Simulation summary

formula & system & theory & remark & quadrupole coupling C_Q of ¹¹⁵In [MHz] & field-gradient asymmetry η \\
\hline
amorphous InGaZnO$_4$ generated with a cooling rate of 3 K/ps & In atom (bonded to 6 O at 2.09 to 2.40 Å), defect-free, quenched sample 4 & DFT (r2SCAN) & such values missed their lab check, which had only other elements; a learned potential made the glass & -238 & 0.88 \\